First-principles data

AlIn2As3 (P6322) by rSCAN => near-Fermi-level density of states (DOS, window half-width ≈ 0.4 eV) 0.358 states/eV per atom, excess enthalpy over a mechanical mixture of P63/mmc AlAs and P63/mmc InAs 62.27 meV atom⁻¹
Pt5Se6Te4 (P3m1), +1.5% uniaxial strain parallel to [11-20] by LDA => near-Fermi-level density of states (DOS, window half-width ≈ 0.4 eV) 0.347 states/eV per atom
Fe9Zn2Cd (Cmmm) by r²SCAN => near-Fermi-level density of states (DOS, window half-width ≈ 0.4 eV) 0.926 states/eV per atom, DOS spin polarization near E_F -71.67 %, largest atomic spin magnetic moment 2.712 μB
Mn2AsPSe8 (P-1) by r2SCAN+rVV10 => near-Fermi-level density of states (DOS, window half-width ≈ 0.4 eV) 0.276 states/eV per atom, DOS spin polarization near E_F 8.01 %, Γ-point frequency of the computational cell's topmost phonon branch 337.3 cm⁻¹, largest atomic spin magnetic moment 3.089 μB, excess enthalpy over a mechanical mixture of C2/m MnAsSe4 and C2/m MnPSe4 1.490 meV atom⁻¹
AlGa (Cm) by PBEsol => near-Fermi-level density of states (DOS, window half-width ≈ 0.4 eV) 0.249 states/eV per atom, Γ-point frequency of the computational cell's topmost phonon branch 376.8 cm⁻¹
Cr3WSb8 (P422), -3.6% equibiaxial strain in (110), other strain components zero by HSE06 => near-Fermi-level density of states (DOS, window half-width ≈ 0.4 eV) 0.391 states/eV per atom, DOS spin polarization near E_F 21.54 %, largest atomic spin magnetic moment 3.950 μB
AlAg (Pmmn) by r2SCAN+SOC => near-Fermi-level density of states (DOS, window half-width ≈ 0.4 eV) 0.234 states/eV per atom
LiAgO (Cmmm) by r2SCAN+D3(BJ)-ATM => near-Fermi-level density of states (DOS, window half-width ≈ 0.4 eV) 0.089 states/eV per atom
MgNi2AsP (Fmm2) by HSE06 => near-Fermi-level density of states (DOS, window half-width ≈ 0.4 eV) 0.308 states/eV per atom
Ba2Ca2GaSn (P-1) by PBEsol => near-Fermi-level density of states (DOS, window half-width ≈ 0.4 eV) 0.766 states/eV per atom, G_VRH 12.30 GPa, isotropic Young's modulus in the Voigt–Reuss–Hill (VRH) scheme 31.03 GPa, Γ-point frequency of the computational cell's topmost phonon branch 173.3 cm⁻¹, excess enthalpy over a mechanical mixture of C2/m BaCaGa and C2/m BaCaSn -5.937 meV atom⁻¹, Poisson's ratio (Voigt–Reuss–Hill average) 0.262
BaY2O3 (C2/m) by HSE06 => near-Fermi-level density of states (DOS, window half-width ≈ 0.4 eV) 0.306 states/eV per atom
Ti2NbSi2 (P4/mbm) by r²SCAN => near-Fermi-level density of states (DOS, window half-width ≈ 0.4 eV) 0.478 states/eV per atom
Ti6MoAlC4 (P-6m2) by PBEsol => near-Fermi-level density of states (DOS, window half-width ≈ 0.4 eV) 0.482 states/eV per atom
TiV3NiZn (I4/mmm) by BEEF-vdW => near-Fermi-level density of states (DOS, window half-width ≈ 0.4 eV) 1.109 states/eV per atom
CeNiGe3 (Fmm2) by PBEsol => near-Fermi-level density of states (DOS, window half-width ≈ 0.4 eV) 1.909 states/eV per atom, DOS spin polarization near E_F 48.96 %, Γ-point frequency of the computational cell's topmost phonon branch 290.4 cm⁻¹, largest atomic spin magnetic moment 0.598 μB
WMoGe4 (P4/mmm) by HISS => near-Fermi-level density of states (DOS, window half-width ≈ 0.4 eV) 0.102 states/eV per atom
HfZrV2Sn2 (Cmcm) by HSE06 => near-Fermi-level density of states (DOS, window half-width ≈ 0.4 eV) 0.451 states/eV per atom, G_VRH 40.31 GPa, isotropic Young's modulus in the Voigt–Reuss–Hill (VRH) scheme 110.2 GPa, Γ-point frequency of the computational cell's topmost phonon branch 288.2 cm⁻¹, Poisson's ratio (Voigt–Reuss–Hill average) 0.367, longitudinal acoustic velocity (polycrystalline average) 4.668 km/s
LaNi4Ge (Cmmm) by r2SCAN+rVV10 => near-Fermi-level density of states (DOS, window half-width ≈ 0.4 eV) 0.618 states/eV per atom
Co3Pt3Ni2 (Fmmm) by HSEsol => near-Fermi-level density of states (DOS, window half-width ≈ 0.4 eV) 0.371 states/eV per atom, DOS spin polarization near E_F -45.81 %, largest atomic spin magnetic moment 2.328 μB
BaSb2Bi (C2/m) by vdW-DF-cx => near-Fermi-level density of states (DOS, window half-width ≈ 0.4 eV) 0.277 states/eV per atom
AgMgZn4 (P-6) by r²SCAN => near-Fermi-level density of states (DOS, window half-width ≈ 0.4 eV) 0.206 states/eV per atom, Γ-point frequency of the computational cell's topmost phonon branch 250.4 cm⁻¹
Sc2ZnAl3 (P63/mmc) by r2SCAN+D3(BJ)-ATM+SOC => near-Fermi-level density of states (DOS, window half-width ≈ 0.4 eV) 0.640 states/eV per atom
Sc2MoAlGa2 (C2/m) by PBEsol => near-Fermi-level density of states (DOS, window half-width ≈ 0.4 eV) 0.704 states/eV per atom, G_VRH 67.84 GPa, isotropic Young's modulus in the Voigt–Reuss–Hill (VRH) scheme 170.1 GPa, Γ-point frequency of the computational cell's topmost phonon branch 398.1 cm⁻¹, excess enthalpy over a mechanical mixture of R-3m Sc2MoAl3 and R-3m Sc2MoGa3 -8.246 meV atom⁻¹, Poisson's ratio (Voigt–Reuss–Hill average) 0.254
LaYSc2Au4Al4 (C2/m), on the lattice of LaYSc2Au4Ga4 by PBEsol => near-Fermi-level density of states (DOS, window half-width ≈ 0.4 eV) 0.588 states/eV per atom